Simulation summary

* Ca6SeSTe4 (C2/m): r²SCAN enthalpy of formation -2.05 eV/atom
* Ca2AgAuCu2Si4 (C222): PBEsol enthalpy of formation -0.44 eV/atom
* BaNb2O6 (Pbam): MACE-MPA-0 (machine-learned potential) enthalpy of formation -2.94 eV/atom
* RbZnAs (P63/mmc): PET-OMat-S (machine-learned potential) enthalpy of formation -0.44 eV/atom
* Ti2CuNi3Al2 (P-4m2): r2SCAN+rVV10 enthalpy of formation -0.57 eV/atom
* In6N3S2O (C2/m): r²SCAN enthalpy of formation -0.19 eV/atom
* Y3LuGa4 (Cm): PBEsol enthalpy of formation -0.68 eV/atom
* TiVGe (I4/mmm): PBEsol enthalpy of formation -0.63 eV/atom
* NaLi2SeCl (I4mm): PET-OMAD-S (machine-learned potential) enthalpy of formation -1.38 eV/atom
* Cu4TiTe4 (I-42m): LDA (remark: doubtful: it includes the strain energy of another functional's geometry) enthalpy of formation -0.25 eV/atom
* Zr3N2 (R-3m): PET-OMat-S (machine-learned potential) enthalpy of formation -1.49 eV/atom
* BeCdGeS2O2 (C2): PBEsol enthalpy of formation -1.21 eV/atom